We ran SOGGA11 on a neutral Bi monovacancy (V(Bi)) in Bi2CaCu2O4Se2 (I4/mmm, #139) (simulation box of 33 atoms) and found that its density of states within about 0.4 eV of the Fermi level is 0.713 states/eV per atom.
When a Hf-for-Ta substitution (Hf(Ta)) (next to 8 W) in IrTa4W3 (Pmmm, #47) (dopant: Hf, 4.17%) is calculated with r2SCAN, the density of states within about 0.4 eV of the Fermi level is 0.502 states/eV per atom.
When a Fe-for-Co substitution (Fe(Co)) in CoIn5Sc (P4/mmm, #123) (substitution level 1/4) is calculated with PBEsol, the density of states within about 0.4 eV of the Fermi level is 0.451 states/eV per atom, the spin polarisation near the Fermi level is -6.94 %, the net spin moment of the cell is 0.405 μB and the largest spin moment on one atom is 0.748 μB.
We ran r2SCAN on AgGe2PdPt4 (Cm, #8) and found that its density of states within about 0.4 eV of the Fermi level is 0.337 states/eV per atom and its energy of mixing from Pt2PdGe and Pt2AgGe in the C2/m structure is 5.061 meV/atom.
When a Mg-for-Al substitution (Mg(Al)) in tetragonal AlPt3 (P4/mbm, #127) (substitution level 1/8) is calculated with r2SCAN, the density of states within about 0.4 eV of the Fermi level is 0.537 states/eV per atom.
We ran mBEEF on a Br-for-S substitution (Br(S)) (site 2 of 3) in Nb2PdS6 (C2/m, #12) (substitution level 1/18) and found that its density of states within about 0.4 eV of the Fermi level is 0.163 states/eV per atom.
We ran PBEsol on a neutral Zr monovacancy (V(Zr)) in Al3CoNiPtZr3 (P3, #143) (simulation box of 27 atoms) and found that its density of states within about 0.4 eV of the Fermi level is 0.612 states/eV per atom.
When Bi substituting for Sn (site 1 of 4) in Sn2Ge3 (Cm) (1 in 12) is calculated with r²SCAN+SOC, the density of states within about 0.4 eV of the Fermi level is 0.157 states/eV per atom.
When a Pd-for-Ir substitution (Pd(Ir)) in Cu3Au-type Ir3Ti (substitution level 1/24) is calculated with PBEsol, the density of states within about 0.4 eV of the Fermi level is 0.708 states/eV per atom.
When a Pb-for-Mg substitution (Pb(Mg)) in Au2MgY (P63/mmc, #194) (substitution level 1/8) is calculated with LDA, the density of states within about 0.4 eV of the Fermi level is 0.531 states/eV per atom.
We ran PBEsol on a neutral Mg monovacancy (V(Mg)) (site 1 of 2) in GaMg3 (Pmmn, #59) (simulation box of 32 atoms) and found that its density of states within about 0.4 eV of the Fermi level is 0.378 states/eV per atom.
We ran PBEsol on an Ag-for-Pt substitution (Ag(Pt)) (next to 12 Pt) in MoPt4 (I4/mmm, #139) (dopant: Ag, 12.5%) and found that its density of states within about 0.4 eV of the Fermi level is 0.830 states/eV per atom.
We ran r²SCAN+SOC on a neutral Ir monovacancy (V(Ir)) in AsIrOY (P4/nmm, #129) (simulation box of 32 atoms) and found that its density of states within about 0.4 eV of the Fermi level is 0.289 states/eV per atom.
When a neutral C vacancy (site 1 of 2) in Ti5Ru2C3 (R-3m) (40-atom cell) is calculated with PBEsol, the density of states within about 0.4 eV of the Fermi level is 0.582 states/eV per atom.
We ran HSE06 on a neutral Nb antisite on the Pd site (Nb(Pd)) in NbPd2Pt5 (I4/mmm, #139) (simulation box of 32 atoms) and found that its density of states within about 0.4 eV of the Fermi level is 0.540 states/eV per atom.
When a neutral In-on-Y antisite (14-fold site) in Y6RhIn2 (P-62m) (27-atom cell) is calculated with HSE12s, the density of states within about 0.4 eV of the Fermi level is 0.918 states/eV per atom.
When a Ru-for-Fe substitution (Ru(Fe)) in CoFe (P-6m2, #187) (substitution level 1/18) is calculated with r²SCAN+rVV10, the density of states within about 0.4 eV of the Fermi level is 0.986 states/eV per atom, the spin polarisation near the Fermi level is -70.33 % and the largest spin moment on one atom is 2.817 μB.
We ran r2SCAN on As4La2Pt3Ru (P-4m2, #115) and found that its density of states within about 0.4 eV of the Fermi level is 0.483 states/eV per atom.
We ran r2SCAN on a neutral Ni monovacancy (V(Ni)) in MgNiSi (I4/mmm, #139) (simulation box of 30 atoms) and found that its density of states within about 0.4 eV of the Fermi level is 0.434 states/eV per atom.
When In substituting for Nb in Nb3Te (Pm-3n) (1 in 24) is calculated with HISS, the density of states within about 0.4 eV of the Fermi level is 0.427 states/eV per atom.
We ran SCAN+rVV10 on a neutral Sn vacancy in Pd5SnSi (P4/mmm) (28-atom cell) and found that its density of states within about 0.4 eV of the Fermi level is 0.385 states/eV per atom.
When an Au-for-Zn substitution (Au(Zn)) in CuPt9Zn2 (P4/mmm, #123) (dopant: Au, 25%) is calculated with optB88-vdW, the density of states within about 0.4 eV of the Fermi level is 0.838 states/eV per atom.
When an I-for-Te substitution (I(Te)) (site 1 of 2) in SnTe2 (P63mc, #186) (substitution level 1/16) is calculated with optB88-vdW (remark: doubtful: it relaxed to a cell whose proportions differ from the given one's by over 8%), the density of states within about 0.4 eV of the Fermi level is 0.644 states/eV per atom.
When a neutral Y monovacancy (V(Y)) in Mg2Pd3Y (P4/mmm, #123) (simulation box of 24 atoms) is calculated with vdW-DF3-opt2, the density of states within about 0.4 eV of the Fermi level is 0.415 states/eV per atom.
When a Cd-for-Sb substitution (Cd(Sb)) in BiSb2Sc4 (I-42d, #122) (substitution level 1/8) is calculated with OFR2, the density of states within about 0.4 eV of the Fermi level is 0.974 states/eV per atom.
When Zn substituting for Al (12-fold site) in ScMn4Al8 (C2/m) (1 in 16) is calculated with optPBE-vdW, the density of states within about 0.4 eV of the Fermi level is 0.729 states/eV per atom.
We ran mBEEF on a neutral As vacancy (next to 4 Al) in GaAl3N2As2 (P3m1) (32-atom cell) and found that its density of states within about 0.4 eV of the Fermi level is 0.103 states/eV per atom.
We ran r2SCAN on OsSi3Th (I4mm, #107) and found that its density of states within about 0.4 eV of the Fermi level is 0.332 states/eV per atom.
We ran r2SCAN on a neutral Y interstitial in Y4FeGa12 (Im-3m) (34-atom cell) and found that its density of states within about 0.4 eV of the Fermi level is 0.349 states/eV per atom, its spin polarisation near the Fermi level is -16.14 % and its largest spin moment on one atom is 2.002 μB.
We ran TM on N2TiZr (P-3m1, #164) and found that its density of states within about 0.4 eV of the Fermi level is 0.374 states/eV per atom.
When a neutral Nb monovacancy (V(Nb)) (14-fold site) in Nb3PdTi4 (Pmmm, #47) (simulation box of 32 atoms) is calculated with HSE06, the density of states within about 0.4 eV of the Fermi level is 1.076 states/eV per atom.
We ran rVV10 on C3Nb2Zr2 (C2/m, #12) and found that its density of states within about 0.4 eV of the Fermi level is 0.330 states/eV per atom.